Simulation summary

Formula  Space group  Case  Theory  Remark  Binding energy of interstitial boron to the vacancy excluding ZPE (positive for attraction) [eV]  Eb(B–vacancy) for interstitial B (positive = bound, incl. r²SCAN ZPE) [eV]
MoP  P-6m2  one B atom captured by the P monovacancy, B next to 6 Mo  PBEsol on rescaled r2SCAN geometries  not checked against measurements  4.28  4.30